WMoGeSi3 (P4/mmm) was studied in r2SCAN+SOC, where its density of electronic states g(E) within roughly 0.4 eV on either side of the Fermi level equals 0.122 states/eV per atom.
Within HSE06 hybrid DFT, the (110) surface of Mg5Rh4Pd (P4/mmm) (8.8 Å film) (remark: doubtful) is found to have a density of electronic states g(E) within roughly 0.2 eV on either side of the Fermi level of 0.301 states/eV per atom.
Within r2SCAN meta-GGA, a neutral Sn-on-Ag antisite defect (Sn_Ag) (next to 4 Ag, 4 Au and 4 Sn) in Au3Ag4Sn2 (C2/m) (calculated in a cell of 36 atoms) is found to have a mean radial shift ⟨Δr⟩ of the defect's first neighbours (negative if inward) of 0.065 Å and a maximum host-atom displacement of 0.151 Å.
Within DFT (PBEsol), Ga3B2NP4 (R3m) is found to have a Voigt–Reuss–Hill shear modulus of 79.61 GPa, an E_VRH of 195.5 GPa, a stiffness matrix element C11 of 221.2 GPa, a stiffness matrix element C12 of 61.79 GPa, a stiffness matrix element C13 of 56.94 GPa and a stiffness matrix element C33 of 290.8 GPa.